Calculated properties

Calculations on S at the Σ11 (332)[1-10] symmetric tilt grain boundary in bcc Mo (one solute atom per 0.93 nm²) with r²SCAN (remark: this method missed its lab check) yield a min E_seg vs. substitutional solute in bulk Mo (E_seg < 0: segregation favored) of -2.26 eV.